TiTa2C2 (space group C2/c), O substituting for C, 1 in 12; r2SCAN; DOS within ~0.4 eV of EF 0.466 states/eV per atom
HfNbSeTe3 (space group Pm, no. 6), neutral vacancy on the niobium sublattice (VNb), cell size N_atoms = 24; vdW-DF-cx; DOS within ~0.4 eV of EF 0.502 states/eV per atom
Ti2WCr3 (space group P4/mmm); SCAN; DOS within ~0.4 eV of EF 0.906 states/eV per atom; spin polarization ratio near the Fermi energy -69.94 %; largest atomic spin magnetic moment 2.294 μ_B
WAl5 (space group P6322), Fe substituting for Al (site 2 of 3), 1 in 40; PBEsol; DOS within ~0.4 eV of EF 0.248 states/eV per atom; spin polarization ratio near the Fermi energy -2.48 %; largest atomic spin magnetic moment 2.159 μ_B
UO2 (space group Fm-3m), N substituting for O, 1 in 16; PBEsol (remark: doubtful); DOS within ~0.4 eV of EF 1.456 states/eV per atom; spin polarization ratio near the Fermi energy 85.25 %
D019 MoCo3 (space group P63/mmc), W substituting for Mo, 16.7% W; PBEsol; DOS within ~0.4 eV of EF 0.894 states/eV per atom; spin polarization ratio near the Fermi energy -1.78 %; total spin magnetic moment of the cell 4.661 μ_B; largest atomic spin magnetic moment 0.325 μ_B
WGe2 (space group I4/mmm); r2SCAN; DOS within ~0.4 eV of EF 0.226 states/eV per atom
Ca2PdSi3Zn4 (space group P-4m2, no. 115), gold dopant on a zinc site (AuZn) (site 3 of 3), substitution level 1/12; PBEsol (remark: doubtful: it relaxed to a cell whose proportions differ from the given one's by over 8%); DOS within ~0.4 eV of EF 0.324 states/eV per atom